Calculated properties

formula, space group, method, remark, enthalpy of mixing ΔH_mix from the P63/mmc end members NiSn and NiIn [meV/atom]
Ni2InSn, P-6m2, HSE06 hybrid DFT, doubtful, -0.242